Calculated properties

sodium cerium silver sulfide (NaCeAgS<sub>3</sub>) (P2<sub>1</sub>/m, monoclinic) was studied in DFT-r2SCAN, where its number of electrons in occupied 4d states per Ag atom equals 9.8, its mean energy of the filled silver 4d states measured from the valence band edge equals -3.17 eV, its number of electrons in occupied 5d states per Ce atom equals 2.1, its number of electrons in occupied 4f states per Ce atom equals 1.0, its mean energy of the filled cerium 4f states measured from the valence band edge equals -0.99 eV and its number of electrons in occupied 3p states per S atom equals 4.7.

Within DFT-r2SCAN, Au4Al2Sn (R-3m) is found to have a number of electrons in occupied 5d states per Au atom of 9.6, a centre of gravity of the occupied Au 5d states with respect to the Fermi energy of -5.24 eV, a number of electrons in occupied 3p states per Al atom of 2.4, a centre of gravity of the occupied Al 3p states with respect to the Fermi energy of -4.68 eV, a number of electrons in occupied 5s states per Sn atom of 1.6 and a centre of gravity of the occupied Sn 5s states with respect to the Fermi energy of -7.13 eV.